AlSc$_{2}$InN$_{4}$ (P2/m) / DFT-PBEsol / theoretical minimum direct band gap: 1.433 eV